Relaxed structures from a DFT study of Ir on Ga's site in GaAs (F-43m)

They can include metastable forms and reference structures, such as a clean host or a free molecule. Learned potentials proposed many of the starting structures, and made any amorphous part.

A periodic cell (As108Ga107Ir, charge +2), relaxed in HSE06:
216
Lattice="0 0 -17.0037 17.0042 0 0 0 -17.0043 0" pbc="T T T"
Ga 14.164 -14.164 -16.956
Ga 11.344 -11.344 -16.997
Ga 5.663 -5.663 -16.997
Ga 2.841 -2.841 -16.964
Ir 0.015 -0.013 -16.989
As 1.369 -15.621 -15.635
As 7.089 -15.586 -15.586
As 12.734 -15.586 -15.585
As 4.241 -12.762 -15.58
As 9.916 -12.752 -15.588
As 15.586 -12.735 -15.585
As 1.417 -9.914 -15.586
As 7.08 -9.922 -15.587
As 12.752 -9.916 -15.588
As 4.251 -7.086 -15.587
As 9.923 -7.08 -15.587
As 15.586 -7.089 -15.586
As 1.417 -4.265 -15.587
As 7.086 -4.251 -15.587
As 12.763 -4.24 -15.581
As 4.264 -1.417 -15.587
As 9.914 -1.417 -15.586
As 15.622 -1.368 -15.636
Ga 14.154 -16.956 -14.157
Ga 5.672 -14.174 -14.173
Ga 11.321 -14.156 -14.157
Ga 16.957 -14.154 -14.156
Ga 2.831 -11.329 -14.172
Ga 8.501 -11.334 -14.169
Ga 14.156 -11.321 -14.157
Ga 0.001 -8.501 -14.167
Ga 5.669 -8.502 -14.169
Ga 11.334 -8.501 -14.169
Ga 2.845 -5.679 -14.159
Ga 8.502 -5.669 -14.169
Ga 14.173 -5.672 -14.172
Ga 0.04 -2.841 -14.163
Ga 5.679 -2.845 -14.159
Ga 11.33 -2.831 -14.173
Ga 2.841 -0.04 -14.162
Ga 8.501 -0.001 -14.167
As 4.238 -15.582 -12.765
As 9.916 -15.588 -12.752
As 1.423 -12.762 -12.763
As 7.082 -12.754 -12.754
As 12.75 -12.75 -12.75
As 4.25 -9.92 -12.754
As 9.918 -9.918 -12.753
As 15.588 -9.916 -12.752
As 1.416 -7.086 -12.753
As 7.086 -7.086 -12.753
As 12.754 -7.082 -12.754
As 4.253 -4.253 -12.75
As 9.92 -4.25 -12.754
As 15.582 -4.238 -12.766
As 7.086 -1.416 -12.753
As 12.763 -1.423 -12.764
As 15.587 -15.586 -12.736
As 1.417 -1.417 -12.739
Ga 11.34 -16.995 -11.339
Ga 2.831 -14.174 -11.332
Ga 8.499 -14.169 -11.333
Ga 14.158 -14.158 -11.322
Ga 5.668 -11.335 -11.336
Ga 11.331 -11.331 -11.331
Ga 16.995 -11.34 -11.339
Ga 2.835 -8.502 -11.334
Ga 8.502 -8.502 -11.335
Ga 14.169 -8.499 -11.333
Ga 0.006 -5.663 -11.341
Ga 5.672 -5.672 -11.332
Ga 11.335 -5.668 -11.336
Ga 2.845 -2.845 -11.325
Ga 8.502 -2.835 -11.335
Ga 14.174 -2.831 -11.332
Ga 0.001 -0.001 -11.319
Ga 5.663 -0.006 -11.341
As 1.418 -15.586 -9.915
As 7.08 -15.59 -9.924
As 12.752 -15.588 -9.916
As 4.25 -12.754 -9.922
As 9.918 -12.754 -9.917
As 15.588 -12.752 -9.916
As 1.417 -9.922 -9.924
As 7.085 -9.919 -9.919
As 12.754 -9.918 -9.917
As 4.251 -7.086 -9.918
As 9.919 -7.084 -9.919
As 15.59 -7.08 -9.924
As 1.416 -4.251 -9.918
As 7.086 -4.251 -9.918
As 12.754 -4.25 -9.922
As 4.251 -1.416 -9.918
As 9.923 -1.417 -9.924
As 15.586 -1.418 -9.915
Ga 8.503 -17.001 -8.501
Ga 0 -14.169 -8.502
Ga 5.671 -14.169 -8.505
Ga 11.334 -14.169 -8.498
Ga 2.835 -11.334 -8.503
Ga 8.502 -11.334 -8.502
Ga 14.169 -11.334 -8.498
Ga 5.669 -8.502 -8.502
Ga 11.334 -8.502 -8.502
Ga 17 -8.503 -8.501
Ga 2.835 -5.669 -8.502
Ga 8.502 -5.669 -8.502
Ga 14.169 -5.671 -8.505
Ga 0.001 -2.837 -8.503
Ga 5.669 -2.835 -8.502
Ga 11.334 -2.835 -8.503
Ga 2.837 -0.001 -8.503
Ga 14.169 0 -8.502
As 4.252 -15.588 -7.088
As 9.925 -15.589 -7.079
As 15.586 -15.586 -7.09
As 1.416 -12.752 -7.088
As 7.087 -12.754 -7.086
As 12.755 -12.755 -7.081
As 4.251 -9.918 -7.086
As 9.919 -9.919 -7.085
As 15.589 -9.925 -7.079
As 1.417 -7.08 -7.082
As 7.085 -7.084 -7.085
As 12.754 -7.087 -7.086
As 4.25 -4.25 -7.084
As 9.918 -4.251 -7.086
As 15.588 -4.252 -7.088
As 1.417 -1.417 -7.09
As 7.08 -1.417 -7.081
As 12.752 -1.416 -7.088
Ga 5.665 -16.995 -5.664
Ga 2.847 -14.156 -5.683
Ga 8.506 -14.169 -5.67
Ga 14.174 -14.174 -5.669
Ga 0.006 -11.344 -5.66
Ga 5.673 -11.331 -5.673
Ga 11.336 -11.336 -5.668
Ga 2.835 -8.501 -5.67
Ga 8.502 -8.502 -5.67
Ga 14.169 -8.506 -5.67
Ga 5.668 -5.668 -5.669
Ga 11.331 -5.673 -5.673
Ga 16.995 -5.665 -5.664
Ga 2.831 -2.831 -5.674
Ga 8.5 -2.835 -5.67
Ga 14.156 -2.847 -5.683
Ga 0 0 -5.687
Ga 11.344 -0.006 -5.66
As 1.418 -15.586 -4.27
As 7.088 -15.588 -4.252
As 4.254 -12.75 -4.254
As 1.416 -9.916 -4.253
As 7.087 -9.918 -4.25
As 4.25 -7.082 -4.25
As 9.918 -7.087 -4.25
As 15.587 -7.088 -4.253
As 12.75 -4.254 -4.254
As 7.082 -4.25 -4.25
As 9.916 -1.416 -4.252
As 15.586 -1.419 -4.27
As 12.77 -15.584 -4.234
As 9.923 -12.755 -4.25
As 15.584 -12.77 -4.234
As 12.754 -9.923 -4.25
As 1.423 -4.24 -4.242
As 4.24 -1.423 -4.241
Ga 16.956 -2.847 -2.85
Ga 2.847 -16.956 -2.85
Ga 0.048 -14.164 -2.84
Ga 5.682 -14.158 -2.847
Ga 11.335 -14.174 -2.83
Ga 2.847 -11.321 -2.848
Ga 8.506 -11.334 -2.835
Ga 14.174 -11.335 -2.831
Ga 0 -8.502 -2.835
Ga 5.671 -8.499 -2.836
Ga 11.334 -8.506 -2.836
Ga 2.831 -5.672 -2.831
Ga 8.499 -5.671 -2.836
Ga 14.157 -5.682 -2.847
Ga 5.672 -2.831 -2.83
Ga 11.321 -2.847 -2.848
Ga 8.502 0 -2.835
Ga 14.164 -0.048 -2.84
As 15.653 -15.654 -1.351
As 4.268 -15.586 -1.418
As 9.915 -15.586 -1.419
As 7.088 -12.752 -1.417
As 12.77 -12.77 -1.42
As 1.418 -12.735 -1.419
As 4.252 -9.916 -1.416
As 9.925 -9.925 -1.415
As 15.586 -9.915 -1.419
As 1.418 -7.089 -1.418
As 7.08 -7.08 -1.415
As 12.752 -7.088 -1.417
As 9.916 -4.252 -1.416
As 15.586 -4.268 -1.418
As 4.238 -4.238 -1.422
As 1.367 -1.368 -1.382
As 7.089 -1.418 -1.418
As 12.734 -1.419 -1.419
Ga 2.847 -14.154 -0.048
Ga 8.502 -14.169 0
Ga 0 -11.318 0
Ga 5.665 -11.34 -0.01
Ga 2.837 -8.501 0.001
Ga 8.503 -8.503 -0.004
Ga 14.169 -8.502 0
Ga 0.001 -5.685 0.001
Ga 11.34 -5.665 -0.01
Ga 8.501 -2.837 0.001
Ga 14.154 -2.847 -0.048
Ga 5.684 -0.001 0.001
Ga 11.317 0 0

A periodic cell (As108Ga107Ir, charge +2), relaxed in HSE06:
216
Lattice="0 0 -17.0037 17.0042 0 0 0 -17.0043 0" pbc="T T T"
Ga 14.164 -14.165 -16.956
Ga 11.344 -11.344 -16.998
Ga 5.663 -5.663 -16.998
Ga 2.842 -2.842 -16.963
Ir 0.015 -0.013 -16.989
As 1.37 -15.622 -15.634
As 7.089 -15.587 -15.586
As 12.735 -15.586 -15.585
As 4.241 -12.762 -15.58
As 9.917 -12.752 -15.588
As 15.586 -12.735 -15.585
As 1.418 -9.914 -15.586
As 7.081 -9.923 -15.586
As 12.752 -9.917 -15.588
As 4.252 -7.086 -15.587
As 9.923 -7.081 -15.587
As 15.587 -7.089 -15.586
As 1.417 -4.265 -15.587
As 7.086 -4.252 -15.587
As 12.763 -4.241 -15.581
As 4.265 -1.417 -15.587
As 9.914 -1.418 -15.586
As 15.623 -1.369 -15.636
Ga 14.155 -16.957 -14.157
Ga 5.673 -14.173 -14.173
Ga 11.322 -14.157 -14.157
Ga 16.957 -14.155 -14.157
Ga 2.832 -11.33 -14.172
Ga 8.501 -11.335 -14.169
Ga 14.157 -11.322 -14.157
Ga 0.001 -8.502 -14.167
Ga 5.67 -8.503 -14.169
Ga 11.335 -8.501 -14.169
Ga 2.846 -5.68 -14.158
Ga 8.503 -5.67 -14.169
Ga 14.173 -5.673 -14.173
Ga 0.041 -2.843 -14.162
Ga 5.68 -2.846 -14.158
Ga 11.33 -2.832 -14.172
Ga 2.843 -0.041 -14.161
Ga 8.502 -0.001 -14.167
As 4.239 -15.581 -12.765
As 9.916 -15.588 -12.752
As 1.423 -12.762 -12.763
As 7.083 -12.754 -12.754
As 4.251 -9.92 -12.753
As 9.918 -9.918 -12.753
As 15.588 -9.916 -12.752
As 1.417 -7.086 -12.753
As 7.086 -7.086 -12.753
As 12.754 -7.083 -12.754
As 4.253 -4.253 -12.751
As 9.92 -4.251 -12.754
As 15.582 -4.239 -12.766
As 7.086 -1.417 -12.753
As 12.763 -1.423 -12.764
As 15.587 -15.586 -12.736
As 12.75 -12.75 -12.75
As 1.417 -1.417 -12.739
Ga 11.34 -16.995 -11.339
Ga 2.831 -14.173 -11.331
Ga 8.5 -14.169 -11.333
Ga 14.158 -14.158 -11.322
Ga 5.668 -11.335 -11.335
Ga 11.332 -11.332 -11.33
Ga 16.995 -11.34 -11.339
Ga 2.835 -8.503 -11.334
Ga 8.502 -8.502 -11.334
Ga 14.169 -8.5 -11.333
Ga 0.006 -5.663 -11.341
Ga 5.672 -5.672 -11.332
Ga 11.335 -5.669 -11.336
Ga 2.845 -2.846 -11.325
Ga 8.503 -2.835 -11.334
Ga 14.173 -2.831 -11.332
Ga 0.001 -0.001 -11.319
Ga 5.663 -0.007 -11.341
As 1.418 -15.587 -9.915
As 7.08 -15.59 -9.924
As 12.752 -15.588 -9.916
As 4.25 -12.754 -9.922
As 9.918 -12.754 -9.917
As 15.588 -12.752 -9.916
As 1.417 -9.923 -9.923
As 7.085 -9.919 -9.919
As 12.754 -9.918 -9.917
As 4.251 -7.086 -9.918
As 9.919 -7.085 -9.919
As 15.59 -7.08 -9.924
As 1.417 -4.252 -9.918
As 7.086 -4.251 -9.918
As 12.754 -4.25 -9.922
As 4.251 -1.417 -9.918
As 9.923 -1.417 -9.924
As 15.587 -1.418 -9.915
Ga 8.503 -17.001 -8.501
Ga 0.001 -14.169 -8.502
Ga 5.671 -14.169 -8.504
Ga 11.335 -14.169 -8.498
Ga 2.835 -11.335 -8.503
Ga 8.503 -11.335 -8.502
Ga 14.169 -11.335 -8.498
Ga 5.67 -8.502 -8.502
Ga 11.334 -8.503 -8.502
Ga 17.001 -8.504 -8.501
Ga 2.835 -5.67 -8.502
Ga 8.502 -5.67 -8.502
Ga 14.169 -5.671 -8.505
Ga 0.001 -2.837 -8.503
Ga 5.67 -2.835 -8.502
Ga 11.335 -2.835 -8.503
Ga 2.837 -0.001 -8.503
Ga 14.169 -0.001 -8.502
As 4.252 -15.588 -7.088
As 9.926 -15.59 -7.079
As 15.586 -15.586 -7.089
As 1.416 -12.752 -7.087
As 7.087 -12.754 -7.086
As 12.755 -12.755 -7.081
As 4.251 -9.918 -7.086
As 9.92 -9.92 -7.084
As 15.589 -9.926 -7.079
As 1.417 -7.081 -7.081
As 7.085 -7.085 -7.085
As 12.754 -7.087 -7.086
As 4.25 -4.25 -7.084
As 9.918 -4.251 -7.086
As 15.588 -4.252 -7.088
As 1.418 -1.418 -7.09
As 7.08 -1.417 -7.081
As 12.752 -1.416 -7.087
Ga 5.665 -16.995 -5.664
Ga 2.847 -14.157 -5.683
Ga 8.506 -14.169 -5.67
Ga 14.174 -14.174 -5.669
Ga 0.006 -11.344 -5.66
Ga 5.674 -11.332 -5.673
Ga 11.336 -11.337 -5.668
Ga 2.835 -8.501 -5.67
Ga 8.503 -8.503 -5.67
Ga 14.169 -8.506 -5.67
Ga 5.668 -5.669 -5.669
Ga 11.332 -5.674 -5.673
Ga 16.995 -5.665 -5.664
Ga 2.832 -2.832 -5.674
Ga 8.501 -2.835 -5.67
Ga 14.157 -2.847 -5.683
Ga 0 0 -5.686
Ga 11.344 -0.007 -5.66
As 1.419 -15.586 -4.269
As 7.088 -15.588 -4.252
As 4.254 -12.75 -4.254
As 1.416 -9.917 -4.252
As 7.087 -9.918 -4.25
As 4.25 -7.083 -4.25
As 9.918 -7.087 -4.25
As 15.588 -7.088 -4.252
As 7.082 -4.25 -4.25
As 12.75 -4.254 -4.254
As 9.917 -1.416 -4.252
As 15.586 -1.419 -4.269
As 12.77 -15.584 -4.234
As 9.923 -12.755 -4.249
As 15.584 -12.77 -4.234
As 12.755 -9.923 -4.249
As 1.423 -4.241 -4.242
As 4.24 -1.423 -4.241
Ga 2.847 -16.957 -2.849
Ga 0.048 -14.165 -2.84
Ga 5.682 -14.158 -2.847
Ga 11.335 -14.174 -2.83
Ga 2.847 -11.322 -2.847
Ga 8.506 -11.335 -2.835
Ga 14.174 -11.335 -2.83
Ga 0.001 -8.503 -2.835
Ga 5.671 -8.5 -2.835
Ga 11.334 -8.506 -2.835
Ga 2.831 -5.673 -2.831
Ga 8.5 -5.671 -2.836
Ga 14.158 -5.682 -2.847
Ga 5.673 -2.831 -2.831
Ga 11.322 -2.847 -2.847
Ga 16.957 -2.847 -2.849
Ga 8.502 -0.001 -2.835
Ga 14.164 -0.049 -2.84
As 15.653 -15.654 -1.352
As 4.268 -15.587 -1.418
As 9.915 -15.586 -1.418
As 7.088 -12.752 -1.416
As 12.77 -12.77 -1.42
As 1.419 -12.735 -1.418
As 4.252 -9.916 -1.416
As 9.926 -9.926 -1.415
As 15.586 -9.915 -1.418
As 1.418 -7.089 -1.418
As 7.08 -7.08 -1.414
As 12.752 -7.088 -1.417
As 9.916 -4.252 -1.416
As 15.586 -4.269 -1.418
As 4.238 -4.239 -1.423
As 1.368 -1.369 -1.381
As 7.089 -1.418 -1.418
As 12.735 -1.419 -1.418
Ga 2.848 -14.155 -0.047
Ga 8.502 -14.169 0
Ga 0 -11.318 0
Ga 5.665 -11.34 -0.009
Ga 2.837 -8.502 0.001
Ga 8.504 -8.504 -0.004
Ga 14.169 -8.503 0
Ga 0.001 -5.685 0.001
Ga 11.34 -5.665 -0.01
Ga 8.501 -2.837 0.001
Ga 14.155 -2.848 -0.048
Ga 5.685 -0.001 0.001
Ga 11.318 0 0

A periodic cell (As108Ga107Ir, charge +1, net moment 1 μB), relaxed in HSE06:
216
Lattice="0 0 -17.0037 17.0042 0 0 0 -17.0043 0" pbc="T T T"
Ga 14.15 -14.149 -17.001
Ga 2.836 -8.504 -17.001
Ga 0.006 -5.678 -16.998
Ga 5.669 -5.669 -16.996
Ga 2.849 -2.85 -16.966
Ga 8.504 -2.836 -17.001
Ga 5.677 -0.006 -16.998
As 1.381 -15.691 -15.621
As 7.088 -15.589 -15.586
As 12.752 -15.584 -15.596
As 4.229 -12.778 -15.586
As 9.92 -12.754 -15.589
As 15.584 -12.751 -15.596
As 1.417 -9.92 -15.587
As 7.08 -9.928 -15.588
As 12.753 -9.92 -15.589
As 4.256 -7.092 -15.585
As 9.928 -7.08 -15.588
As 15.589 -7.089 -15.586
As 1.428 -4.271 -15.576
As 7.092 -4.255 -15.585
As 12.778 -4.229 -15.586
As 4.27 -1.428 -15.576
As 9.92 -1.416 -15.588
As 15.693 -1.384 -15.62
Ga 14.191 -16.974 -14.188
Ga 5.668 -14.178 -14.171
Ga 11.335 -14.166 -14.168
Ga 16.973 -14.189 -14.188
Ga 2.83 -11.34 -14.174
Ga 8.502 -11.339 -14.171
Ga 14.166 -11.334 -14.167
Ga 0.003 -8.504 -14.168
Ga 5.672 -8.509 -14.168
Ga 11.338 -8.502 -14.171
Ga 2.848 -5.685 -14.156
Ga 8.509 -5.671 -14.168
Ga 14.177 -5.669 -14.171
Ga 0.038 -2.853 -14.151
Ga 5.684 -2.847 -14.157
Ga 11.34 -2.83 -14.174
Ga 2.85 -0.038 -14.152
Ga 8.504 -0.002 -14.168
As 4.25 -15.589 -12.754
As 9.921 -15.588 -12.755
As 1.418 -12.778 -12.775
As 7.082 -12.756 -12.756
As 12.753 -12.753 -12.754
As 4.25 -9.926 -12.754
As 9.919 -9.919 -12.756
As 15.588 -9.921 -12.755
As 7.088 -7.088 -12.753
As 12.756 -7.083 -12.756
As 15.589 -4.252 -12.752
As 9.926 -4.25 -12.755
As 12.778 -1.418 -12.775
As 15.59 -15.59 -12.741
As 1.419 -7.092 -12.748
As 4.258 -4.258 -12.746
As 1.428 -1.428 -12.732
As 7.092 -1.419 -12.749
Ga 11.349 -16.999 -11.347
Ga 2.833 -14.178 -11.335
Ga 8.501 -14.172 -11.337
Ga 14.164 -14.164 -11.33
Ga 5.669 -11.339 -11.336
Ga 11.334 -11.334 -11.337
Ga 16.999 -11.349 -11.347
Ga 2.836 -8.509 -11.333
Ga 8.504 -8.504 -11.335
Ga 14.172 -8.501 -11.337
Ga 0.008 -5.67 -11.334
Ga 5.674 -5.674 -11.33
Ga 11.339 -5.668 -11.336
Ga 2.848 -2.848 -11.319
Ga 8.509 -2.836 -11.333
Ga 14.177 -2.833 -11.335
Ga 0.006 -0.006 -11.326
Ga 5.669 -0.008 -11.335
As 1.418 -15.589 -9.915
As 7.083 -15.589 -9.922
As 12.754 -15.588 -9.919
As 4.248 -12.756 -9.922
As 9.916 -12.753 -9.922
As 15.588 -12.754 -9.919
As 1.416 -9.928 -9.924
As 7.084 -9.92 -9.92
As 12.752 -9.917 -9.922
As 4.251 -7.088 -9.916
As 9.92 -7.084 -9.92
As 15.589 -7.083 -9.921
As 1.419 -4.256 -9.912
As 7.088 -4.251 -9.916
As 12.756 -4.248 -9.922
As 4.256 -1.419 -9.912
As 9.928 -1.415 -9.924
As 15.589 -1.418 -9.915
Ga 0.001 -14.171 -8.501
Ga 5.668 -14.172 -8.503
Ga 11.332 -14.169 -8.505
Ga 2.834 -11.339 -8.502
Ga 8.501 -11.336 -8.503
Ga 14.169 -11.332 -8.505
Ga -0.001 -8.501 -8.503
Ga 5.669 -8.504 -8.5
Ga 11.336 -8.501 -8.503
Ga 2.836 -5.671 -8.495
Ga 8.504 -5.669 -8.5
Ga 14.172 -5.667 -8.503
Ga 0.003 -2.836 -8.5
Ga 5.672 -2.836 -8.495
Ga 11.338 -2.833 -8.502
Ga 2.836 -0.002 -8.5
Ga 8.501 0.001 -8.503
Ga 14.171 -0.001 -8.501
As 4.249 -15.588 -7.083
As 9.916 -15.586 -7.088
As 15.585 -15.585 -7.087
As 1.415 -12.753 -7.085
As 7.082 -12.753 -7.088
As 12.749 -12.749 -7.091
As 4.248 -9.919 -7.085
As 9.917 -9.917 -7.087
As 15.586 -9.916 -7.089
As 1.416 -7.08 -7.076
As 7.084 -7.084 -7.084
As 12.752 -7.082 -7.088
As 4.25 -4.249 -7.078
As 9.919 -4.248 -7.085
As 15.588 -4.249 -7.083
As 1.417 -1.417 -7.085
As 7.08 -1.415 -7.076
As 12.753 -1.415 -7.085
Ga 5.657 -16.999 -5.655
Ga 2.837 -14.166 -5.671
Ga 8.499 -14.169 -5.672
Ga 14.166 -14.166 -5.678
Ga 0.001 -11.33 -5.674
Ga 5.668 -11.334 -5.67
Ga 11.333 -11.333 -5.671
Ga 2.834 -8.502 -5.665
Ga 8.501 -8.501 -5.669
Ga 14.169 -8.499 -5.672
Ga 5.668 -5.668 -5.665
Ga 11.334 -5.667 -5.67
Ga 16.999 -5.657 -5.655
Ga 2.83 -2.83 -5.664
Ga 8.502 -2.833 -5.665
Ga 14.166 -2.837 -5.671
Ga -0.001 0.002 -5.675
Ga 11.331 0 -5.673
As 1.408 -15.583 -4.254
As 12.743 -15.575 -4.261
As 4.251 -12.753 -4.251
As 9.913 -12.749 -4.255
As 15.575 -12.742 -4.262
As 1.415 -9.92 -4.251
As 7.082 -9.916 -4.252
As 12.749 -9.913 -4.255
As 9.916 -7.082 -4.252
As 15.588 -7.085 -4.25
As 12.753 -4.25 -4.251
As 9.92 -1.415 -4.25
As 15.583 -1.408 -4.254
As 7.085 -15.588 -4.25
As 4.248 -7.082 -4.248
As 1.417 -4.229 -4.227
As 7.082 -4.248 -4.248
As 4.228 -1.417 -4.226
Ga 0.003 -14.146 -2.858
Ga 14.149 -0.003 -2.856
Ga 2.815 -16.973 -2.815
Ga 5.674 -14.164 -2.84
Ga 11.327 -14.166 -2.838
Ga 2.837 -11.334 -2.838
Ga 8.499 -11.332 -2.835
Ga 14.166 -11.327 -2.839
Ga 0.001 -8.503 -2.833
Ga 5.668 -8.501 -2.833
Ga 11.332 -8.499 -2.835
Ga 2.833 -5.668 -2.827
Ga 8.501 -5.667 -2.832
Ga 14.164 -5.675 -2.84
Ga 5.668 -2.832 -2.827
Ga 11.334 -2.836 -2.838
Ga 16.973 -2.816 -2.815
Ga 8.503 -0.001 -2.833
As 4.262 -15.59 -1.414
As 9.918 -15.585 -1.419
As 15.589 -15.585 -1.421
As 1.408 -12.751 -1.421
As 7.085 -12.754 -1.416
As 12.744 -12.744 -1.43
As 4.249 -9.921 -1.416
As 9.916 -9.916 -1.418
As 15.585 -9.917 -1.419
As 1.418 -7.089 -1.415
As 7.083 -7.082 -1.415
As 12.754 -7.085 -1.416
As 15.59 -4.263 -1.414
As 4.249 -4.249 -1.415
As 9.921 -4.249 -1.416
As 7.088 -1.418 -1.415
As 12.752 -1.408 -1.421
As 1.38 -1.381 -1.314
Ir 16.969 -16.97 -0.033
Ga 2.815 -14.19 -0.031
Ga 8.503 -14.171 0.001
Ga -0.001 -11.329 -0.002
Ga 5.657 -11.349 -0.005
Ga 11.332 -11.332 0
Ga 8.501 -8.501 -0.001
Ga 14.171 -8.503 0.001
Ga 11.349 -5.657 -0.005
Ga 14.191 -2.816 -0.03
Ga 11.33 0.001 -0.001
